First-principles data

[DFT-r2SCAN] ZrTi2N3 (space group Immm) (remark: doubtful: it includes the strain energy of another functional's geometry): alloy formation enthalpy from the Fm-3m parent compounds ZrN and TiN = 53.07 meV/atom